- Be2Ge2As3P (C2): r2SCAN+rVV10 volume 19 Å³ per atom
- (013) Pt2Mo-type MoNi2 surface (Immm), no spin: r2SCAN+rVV10 work function 4.9 eV
- AgMg2InTe4 (I-42m): r2SCAN BTE-calculated LTC along the a axis at 300 K using r2SCAN 2.89 W m-1 K-1, κ_lat,b (300 K, BTE, r2SCAN) 2.89 W m-1 K-1, κL along c at 300 K (r2SCAN-BTE) 2.75 W m-1 K-1, mean free path above which phonons carry half of the heat at 300 K (Boltzmann transport, r²SCAN) 101.8 nm, Tr(κL)/3 of the isotopically pure material at 300 K (BTE, r2SCAN functional) 2.88 W m-1 K-1, relative weight of four-phonon processes in the scattering of heat-conducting phonons at 300 K (r2SCAN Boltzmann transport) 27.0 %
- Th2C2As (C2/m): r2SCAN formation energy per atom -0.9 eV atom⁻¹